Computed values

* ZrSiO4 in I41/amd, Y on Zr's site, charge +1, spin 1, about C1 symmetry: r2SCAN on HSE06 geometries total net spin on oxygen atoms 2.08 electrons, total net spin on silicon atoms -0.03 electrons, total net spin on yttrium atoms 0.00 electrons, total net spin on zirconium atoms -0.05 electrons